{"formula": "Bi(OH)2F", "sg": "P21/m", "xc": "r2SCAN+D4", "formation energy [eV atom⁻¹]": -1.48}
{"formula": "PdPtHg2", "sg": "P4/mmm", "xc": "r2SCAN", "mass per unit volume [g cm⁻³]": 16.63, "ΔE vs. competing phases [meV/atom]": 36, "cohesive energy per atom [eV atom⁻¹]": 2.79, "DOS at E_F [per eV per atom]": 0.24}
{"formula": "Ba4P2S", "sg": "Cc, No. 9", "xc": "r2SCAN+rVV10", "calculated bandgap energy [eV]": 1.44}
{"formula": "Br2P2S3SeZn8", "sg": "P-4, No. 81", "xc": "HSE06", "formation energy [eV atom⁻¹]": -0.75}
{"formula": "N6Sc2Th3", "sg": "C2/m, No. 12", "xc": "r2SCAN", "magnetic moment [μB/atom]": 0.00}
{"formula": "ScTiNb2C3N", "sg": "R3m", "xc": "r2SCAN", "formation energy [eV atom⁻¹]": -1.10}
{"formula": "iron monoboride (FeB)", "sg": "Cmcm, No. 63", "case": "(111) facet", "xc": "r2SCAN", "electron work function [eV]": 5.03, "experiment": "FeB (Pnma): work function 3.6 eV"}
{"formula": "GaThTe3", "sg": "R-3", "xc": "HSE06", "calculated bandgap energy [eV]": 1.49}